Simulation summary

| compound | system | theory | remark | result |
|---|---|---|---|---|
| gaseous NbH4 | name: niobium tetrahydride | PBE0-D3(BJ)//ωB97X-D3(BJ) | not checked against measurements | vertical IE 8.39 eV; adiabatic ionization energy (rearranged cation) 7.61 eV; vertical electron affinity (VEA) 1.52 eV; adiabatic electron affinity EA_ad 1.74 eV; vertical detachment energy of the anion 1.85 eV |
| gaseous BFBr2 | name: dibromofluoroborane | CCSD(T)//ωB97X-D3(BJ) | - | vertical IE 11.09 eV; adiabatic ionisation energy 10.79 eV |
| gaseous TiCp(OH)3 | name: (cyclopentadienyl)trihydroxotitanium | ωB97M-V//ωB97X-D3(BJ) | not checked against measurements | vertical IE 9.14 eV; adiabatic ionisation energy 8.28 eV; adiabatic electron affinity EA_ad 0.72 eV; vertical detachment energy of the anion 1.34 eV |
| gaseous BCl3(NH3) | name: amminetrichloroboron | PBE0-D3(BJ)//ωB97X-D3(BJ) | not checked against measurements | vertical IE 10.13 eV; adiabatic ionisation energy 9.83 eV |
| gaseous MgMe | name: methylmagnesium | ωB97M-V//ωB97X-D3(BJ) | not checked against measurements | vertical IE 6.55 eV; adiabatic ionisation energy 6.53 eV; vertical electron affinity (VEA) 0.80 eV; adiabatic electron affinity EA_ad 0.87 eV; vertical detachment energy of the anion 0.85 eV |
| gaseous ZnEt(nBu) | name: butyl(ethyl)zinc | PBE0-D3(BJ)//ωB97X-D3(BJ) | - | vertical IE 8.31 eV |
| gaseous MeOH | name: methanol | PBE0-D3(BJ)//ωB97X-D3(BJ) | - | vertical IE 10.82 eV; adiabatic ionisation energy 10.48 eV |
| gaseous GaH3(NHMe2) | name: (dimethylamine)trihydridogallium | r2SCAN-D4//ωB97X-D3(BJ) | not checked against measurements | vertical IE 9.53 eV; AIE (cation is a loosely bound fragment complex) 8.10 eV |
| gaseous BHCl2 | name: dichloroborane | B2GP-PLYP-D3(BJ)//ωB97X-D3(BJ) | - | vertical IE 11.87 eV; adiabatic ionisation energy 11.28 eV |
| gaseous Rh(PF3)4 | name: tetrakis(trifluorophosphine)rhodium | r2SCAN-D4//ωB97X-D3(BJ) | not checked against measurements | vertical IE 8.04 eV; adiabatic ionisation energy 6.94 eV; vertical electron affinity (VEA) 2.68 eV; adiabatic electron affinity EA_ad 3.80 eV; vertical detachment energy of the anion 4.71 eV |
| gaseous W(CO)(N2) | name: carbonyl(dinitrogen)tungsten | B2GP-PLYP-D3(BJ)//ωB97X-D3(BJ) | not checked against measurements; a ground state's spin is unsure | vertical IE 6.63 eV; adiabatic ionisation energy 6.49 eV; adiabatic electron affinity EA_ad 1.99 eV |
| gaseous BH2(SMe) | name: (methanethiolato)borane | CCSD(T)//ωB97X-D3(BJ) | not checked against measurements | vertical IE 10.22 eV; adiabatic ionisation energy 9.75 eV |
| gaseous Si(OSiH3) | name: (siloxo)silicon | r2SCAN-D4//ωB97X-D3(BJ) | not checked against measurements | vertical IE 6.87 eV; adiabatic ionisation energy 6.42 eV; vertical electron affinity (VEA) 0.75 eV; adiabatic electron affinity EA_ad 0.97 eV; vertical detachment energy of the anion 1.18 eV |
| gaseous Mo(CO)5 | name: pentacarbonylmolybdenum | r2SCAN-D4//ωB97X-D3(BJ) | - | vertical IE 8.64 eV; adiabatic ionisation energy 8.49 eV |
| gaseous Rh(CO)(NO) | name: carbonyl(nitrosyl)rhodium | ωB97M-V//ωB97X-D3(BJ) | not checked against measurements; unsure, as CCSD(T) disagrees | vertical IE 8.45 eV |
| gaseous MgCl(SH) | name: chloro(sulfanyl)magnesium | PBE0-D3(BJ)//ωB97X-D3(BJ) | not checked against measurements | vertical IE 9.79 eV; adiabatic ionisation energy 9.57 eV; vertical electron affinity (VEA) 0.47 eV; adiabatic electron affinity EA_ad 1.08 eV; vertical detachment energy of the anion 1.80 eV |